Simulation summary

At the DFT (PBEsol) level, AgInGeSe4 (space group I-4) (+1% uniaxial strain along [001]) shows a ΔE vs. the undeformed cell of 0.241 meV per atom and a uniaxial stress σ (positive in tension) of 0.307 GPa. At the HSE06 hybrid DFT level, CaGeS$_4$Tl$_2$ (space group I-42m) shows a mean atomic volume of 26 A^3/atom. According to DFT (PBEsol), HfN$_4$Ti$_2$V (space group Pmm2) has a Θ$_D$ (elastic) of 669.8 K. According to HSE06 hybrid DFT, CrF$_6$Sb (space group R-3) (+1.5% [1-100]/[0001] shear strain) has an average nearest-neighbor distance ⟨d$_{NN}$⟩ of 1.948 Å, a d$_{min}$(Sb–first shell) of 2.188 Å and a longest Sb bond length in the first coordination shell of 2.199 Å. According to HISS, InRh$_2$Zn (space group P4/mmm) ((110) biaxial strain, ε = -1%) has a mean atomic volume of 14 A^3/atom. According to HSE06 hybrid DFT, C$_2$Hg$_2$NP$_3$ (space group P2$_1$) has a harmonic average of the effective mass of holes over crystal directions of 0.426 m_e. At the r2SCAN meta-GGA level, ordered CdSe$_{0.125}$Te$_{0.875}$ (space group P-42m) (remark: doubtful) shows an isotropic average of the lattice thermal conductivity tensor at 300 K of 4.736 W m-1 K-1, a phonon thermal conductivity κ$_{ph}$ in the plane normal to c at 300 K of 4.781 W m-1 K-1, a lattice thermal conductivity in the c direction at 300 K of 4.647 W m-1 K-1 and a mean phonon thermal conductivity κ$_{ph}$ at 300 K, excluding phonon-isotope scattering of 4.787 W m-1 K-1. At the DFT (PBEsol) level, CuSiZr (space group P-6m2) shows a density of states N(E) averaged over approximately E$_F$ ± 0.4 eV of 0.556 states/eV per atom, a highest Gamma-point phonon wavenumber of the calculated cell of 401.6 cm^-1, a Drude ħω_p (c-axis component) of 4.465 eV, a ρ$_{0λ}$ averaged over transport directions of 11.66 10⁻¹⁶ Ω m², a basal-plane resistivity scaling figure of merit (ρ$_{0λ}$) of 11.86 10⁻¹⁶ Ω m² and a ρ$_{0λ}$ along c of 11.27 10⁻¹⁶ Ω m².